Computed values

Within r²SCAN, the Sr2Pt2In(010) surface [C2/c] (5.9 Å film) is found to have a mean distance to the nearest neighbour of 2.756 Å, a distance between the film's outermost nuclei of 4.681 Å and a shortest distance between two atoms of 2.616 Å.
Within r2SCAN+D3(BJ), a neutral native S interstitial (S_i) in PdSnS4 [C2/m] (36-atom cell, from the pure elements) is found to have a formation energy of 1.59 eV.
The (010) surface of LaCuO3 [Pbcm] (6.3 Å film) was studied in r²SCAN, where its ionization energy equals 4.88 eV.
Ni5PdGe3 [Amm2] was studied in r²SCAN, where its volume equals 12.4 Å³ per atom.
the SrCa2Zn2(100) surface [Cmmm] (8.8 Å film) was studied in SCAN+rVV10 (remark: doubtful), where its density of states within about 0.2 eV of the Fermi level equals 0.870 states/eV per atom.
Within PET-OMat-S (machine-learned potential), the Au4Cu3(100) surface [I4/mmm] (4.4 Å film) is found to have a surface energy of 1.17 J/m².
YRhZn [P-62m] was studied in GGA-PBEsol (remark: without LO-TO splitting), where its highest zone-center phonon equals 197 cm⁻¹.
Within SG4, the Zn2OSe(110) surface [I-42d] (3.6 Å film) (remark: doubtful: it includes the strain energy of another functional's geometry) is found to have a surface energy of 0.31 J/m².
InAl5P3As3 [P3m1] was studied in LDA, where its density of states within about 0.4 eV of the Fermi level equals 0.249 states/eV per atom.
Within r²SCAN, an isolated sheet of ordered GaSe0.5S0.5 [Imm2] (2 layers) is found to have an ionization energy of 5.91 eV.
Fe on the Cu site (Fe_Cu) (site 3 of 3) in TiCu3Zn4 [P4/mmm] (1 in 12) was studied in BEEF-vdW (remark: doubtful: it includes the strain energy of another functional's geometry), where its substitution energy equals 0.87 eV.
The (001) surface of SrIr4Ga2Ge4 [I-42m] (4.5 Å film) was studied in GGA-PBEsol, where its surface energy equals 1.73 J/m².
The (100) surface of SrRhSn [P4/nmm] (9.0 Å film) was studied in HSE, where its density of states within about 0.2 eV of the Fermi level equals 0.338 states/eV per atom.
Within PET-MAD-S 1.6 (machine-learned potential), Br on the Te site (Br_Te) in La3Te2S [P-3m1] (1 in 8) is found to have a substitution energy of 0.43 eV.
the NbNiSi2(100) surface [P4/nmm] (5.3 Å film) was studied in GGA-PBEsol, where its magnetic moment equals 0.00 μB per atom.
Within HSEsol, the ordered AgCl0.5Br0.5(110) surface [I-42d] (6.4 Å film) is found to have a computed band gap of 3.13 eV.